WMoO$_5$ (space group Amm2) / GGA-PBEsol / DOS within ~0.2 eV of E$_F$ 0.303 states/eV per atom